Calculated properties

PBEsol predicts that rhombohedral ordered Sr0.5Ca0.5F2 (No. 166) (remark: without LO-TO splitting) has a maximum zone-center phonon frequency (no LO-TO splitting) of 325 1/cm. BEEF-vdW predicts that trigonal NbPt3S8 (No. 164) (remark: doubtful: it relaxed to a cell whose proportions differ from the given one's by over 8%; without LO-TO splitting) has a maximum zone-center phonon frequency (no LO-TO splitting) of 327 1/cm. r²SCAN gives rhombohedral ordered In0.4Al0.6As0.6P0.4 (No. 160) (biaxially strained by -0.5% in the (0001) plane) (remark: without LO-TO splitting) a maximum zone-center phonon frequency (no LO-TO splitting) of 452 1/cm. LDA gives orthorhombic GaSBr (No. 31) (remark: without LO-TO splitting) a maximum zone-center phonon frequency (no LO-TO splitting) of 350 1/cm. r²SCAN predicts that rhombohedral ordered Ge0.375Si0.625 (No. 160) (under uniaxial strain of -1.6% in the [0001] direction) (remark: without LO-TO splitting) has a maximum zone-center phonon frequency (no LO-TO splitting) of 499 1/cm. r²SCAN predicts that monoclinic Ir2CoNi (No. 12) (uniaxially strained by +1.5% along [100], zero transverse strain) (remark: without LO-TO splitting) has a maximum zone-center phonon frequency (no LO-TO splitting) of 247 1/cm. r²SCAN predicts that tetragonal Li3NbO4 (No. 121) (remark: without LO-TO splitting) has a maximum zone-center phonon frequency (no LO-TO splitting) of 815 1/cm. HSE06 predicts that L12 Ni3Pd (No. 221) (remark: without LO-TO splitting) has a maximum zone-center phonon frequency (no LO-TO splitting) of 239 1/cm. HSE03 predicts that tetragonal VAu4 (No. 139) (remark: without LO-TO splitting) has a maximum zone-center phonon frequency (no LO-TO splitting) of 245 1/cm. r²SCAN predicts that orthorhombic InAl2N3 (No. 44) (biaxially strained by +3.6% in the (001) plane) (remark: without LO-TO splitting) has a maximum zone-center phonon frequency (no LO-TO splitting) of 694 1/cm. r²SCAN gives spinel CdAl2O4 (+1.5% [110]/[001] shear strain) (remark: without LO-TO splitting) a maximum zone-center phonon frequency (no LO-TO splitting) of 790 1/cm. HSE06 gives tetragonal WMoRu (No. 129) (remark: without LO-TO splitting) a maximum zone-center phonon frequency (no LO-TO splitting) of 296 1/cm. MACE-MPA-0+D3(BJ) (machine-learned potential) gives GeF4 (I-43m) (at 1 GPa) (remark: without LO-TO splitting) a maximum zone-center phonon frequency (no LO-TO splitting) of 686 1/cm. HSE06 gives orthorhombic AcLuS3 (No. 63) (remark: without LO-TO splitting) a maximum zone-center phonon frequency (no LO-TO splitting) of 351 1/cm. PBEsol predicts that CsRbLi4BiSb (Pmm2) (remark: without LO-TO splitting) has a maximum zone-center phonon frequency (no LO-TO splitting) of 386 1/cm. LDA gives monoclinic K2CaZrS4 (No. 10) (remark: without LO-TO splitting) a maximum zone-center phonon frequency (no LO-TO splitting) of 315 1/cm. AM05 predicts that cubic Ta2WIr (No. 225) (remark: without LO-TO splitting) has a maximum zone-center phonon frequency (no LO-TO splitting) of 187 1/cm. PET-MAD-S 1.6 (machine-learned potential) predicts that orthorhombic ordered Ba0.5Sr1.5CoPdN (No. 69) (remark: without LO-TO splitting) has a maximum zone-center phonon frequency (no LO-TO splitting) of 858 1/cm. r2SCAN+rVV10 predicts that trigonal ScGe2SbSe5 (No. 156) (remark: without LO-TO splitting) has a maximum zone-center phonon frequency (no LO-TO splitting) of 285 1/cm. PBEsol gives rhombohedral Na2LaTlI6 (No. 146) (remark: without LO-TO splitting) a maximum zone-center phonon frequency (no LO-TO splitting) of 146 1/cm. HSE06 predicts that cubic V2MoCr (No. 225) (uniaxially strained by +1.5% along [110], zero transverse strain) (remark: without LO-TO splitting) has a maximum zone-center phonon frequency (no LO-TO splitting) of 317 1/cm. B3LYP+SOC predicts that tetragonal ordered Mg0.5Hg0.5Te (No. 115) (biaxially strained by -0.5% in the (001) plane) (remark: without LO-TO splitting) has a maximum zone-center phonon frequency (no LO-TO splitting) of 241 1/cm. r²SCAN gives V2Pd (P4/nmm) (remark: without LO-TO splitting) a maximum zone-center phonon frequency (no LO-TO splitting) of 333 1/cm. SevenNet-0 (machine-learned potential) predicts that 2H-Au (remark: without LO-TO splitting) has a maximum zone-center phonon frequency (no LO-TO splitting) of 110 1/cm. r²SCAN predicts that InGa3N3Sb (Pm) (remark: without LO-TO splitting) has a maximum zone-center phonon frequency (no LO-TO splitting) of 719 1/cm. SevenNet-l3i5 (machine-learned potential) predicts that monoclinic BaPbCdO2Br2 (No. 8) (remark: without LO-TO splitting) has a maximum zone-center phonon frequency (no LO-TO splitting) of 476 1/cm. HSE06 predicts that trigonal La3In2Ga (No. 164) (under uniaxial strain of -1.5% in the [11-20] direction) (remark: without LO-TO splitting) has a maximum zone-center phonon frequency (no LO-TO splitting) of 146 1/cm. PET-OMat-S (machine-learned potential) predicts that tetragonal CaLa2Zn (No. 123) (biaxially strained by -1.6% in the (100) plane) (remark: without LO-TO splitting) has a maximum zone-center phonon frequency (no LO-TO splitting) of 141 1/cm. HSE06 gives tetragonal LiBa4CuC2O10 (No. 121) (under uniaxial strain of +0.75% in the [100] direction) (remark: without LO-TO splitting) a maximum zone-center phonon frequency (no LO-TO splitting) of 1499 1/cm. PBEsol gives SrSnSe2 (Cm) (remark: without LO-TO splitting) a maximum zone-center phonon frequency (no LO-TO splitting) of 167 1/cm. Stillinger-Weber (force field) gives rhombohedral ordered Hg0.25Zn0.75S0.5Te0.5 (No. 160) (remark: without LO-TO splitting) a maximum zone-center phonon frequency (no LO-TO splitting) of 438 1/cm. MACE-MPA-0 (machine-learned potential) predicts that orthorhombic MgLuNO (No. 51) (remark: without LO-TO splitting) has a maximum zone-center phonon frequency (no LO-TO splitting) of 524 1/cm.